With HSE06, we obtain for a Zr-on-Si antisite defect (ZrSi) in wadeite (ZrK<sub>2</sub>Si<sub>3</sub>O<sub>9</sub>) an ε(0/−1) − E<sub>v</sub> of 5.95 eV, an E<sub>c</sub> − ε(0/−1) of 0.73 eV, an ε(−1/−2) − E<sub>v</sub> of 6.29 eV, an E<sub>c</sub> − ε(−1/−2) of 0.39 eV, an ε(−2/−3) − E<sub>v</sub> of 6.49 eV and an E<sub>c</sub> − ε(−2/−3) of 0.18 eV. Calculations on a (111) slab of Heusler AlVNi<sub>2</sub> (top layer Ni, then Al) with r2SCAN yield a work function Φ of 3.9 eV. Calculations on the Mg vacancy (VMg) in ZnMg<sub>2</sub>S<sub>3</sub> [Cc, #9] (site 4a at 0 0.08 0) with r²SCAN with HSE06 band edges (remark: further charges may be stable) yield a luminescence band width at 300 K for capture of an electron by the defect with charge -1 of 0.41 eV. Calculations on a (1-11) slab of MoMgLa<sub>2</sub>O<sub>6</sub> [P-1, #2] (top layer 2 O, then O) with r²SCAN+U yield a shift of the outer O atoms toward the vacuum, relative to the slab midplane of -0.19 Å. With r²SCAN+rVV10, we obtain for the neutral P vacancy (Vac<sub>P</sub>) in VAgP<sub>2</sub>S<sub>6</sub> [P2/c, #13] (P-rich) (remark: ends as S on P's site beside a vacancy of S) a formation energy of the unrelaxed defect of 5.51 eV and a change in net magnetic moment of 1 μB. With r²SCAN+rVV10 with HSE06 band edges, we obtain for a Ca-on-La substitution (CaLa) in LaPS<sub>4</sub> [I4<sub>1</sub>/acd, #142] (site 8a at 0 0.25 0.38) an ε(0/−1) − E<sub>v</sub> of 0.81 eV and an E<sub>c</sub> − ε(0/−1) of 2.72 eV. With DD-RSH-CAM, we obtain for a N-on-O substitution (NO) in Pd<sub>3</sub>CaBa<sub>2</sub>O<sub>6</sub> [Fmmm, #69] (site 16m at 0 0.12 0.19) an ε(0/−1) − E<sub>v</sub> of 2.26 eV and an E<sub>c</sub> − ε(0/−1) of 1.83 eV. With r²SCAN with HSE06 band edges, we obtain for a C-on-O substitution (CO) in Al<sub>4</sub>SrO<sub>7</sub> [C2/c, #15] (site 8f at 0.19 0.45 0.1) an unpaired electron number in the q = +4 state of 0.00, an unpaired electron number in the q = +3 state of 1, an unpaired electron number in the q = +2 state of 0.00, an unpaired electron number in the q = +1 state of 1, an unpaired electron number in the q = 0 state of 0.00 and an unpaired electron number in the q = -1 state of 1.